W at the Σ7 (321)/[-111] symmetric tilt GB in bcc Mo, solute coverage of one atom per 0.93 nm² by DFT-r2SCAN (remark: only its sign was checked against measurements) -> free-surface minus interface segregation energy per solute atom (Rice-Wang, negative = embrittling), with the most stable site on either fracture surface -0.02 eV, areal change in separation energy caused by the solute, for the most favorable site on either fracture surface 0.00 J m⁻²
Pd segregated at the Σ9 (221)[1-10] symmetric tilt grain boundary in fcc Cu, solute coverage of one atom per 0.77 nm² by RPBE (remark: only its sign in r2SCAN was checked against measurements) -> free-surface minus interface segregation energy per solute atom (Rice-Wang, negative = embrittling), with the most stable site on either fracture surface -0.02 eV